DFT results

Crystal; System; Method; Remark; q (E_VBM ≤ E_F ≤ E_CBM, InP) [e]
vacant oxygen site near the boundary between the HfO2 overlayer and indium-terminated InP(001); 3.3 Å into the amorphous HfO2 from interface 1, the upper cation-terminated (001) face of InP against HfO2, at a site bonded to 4 Hf; hybrid DFT (HSE06); "one site in one model; shallow levels aren't counted; a lower structure may be missing"; 2
H interstitial near the interface between Al2O3 and In-terminated InP(001); 4.4 Å into the amorphous Al2O3 from interface 1, the upper cation-terminated (001) face of InP against Al2O3, bonded to 1 O at charge +1, bonded to 2 Al at charge -1; HISS; "one site in one model; shallow levels aren't counted; its depth differs with its charge"; 1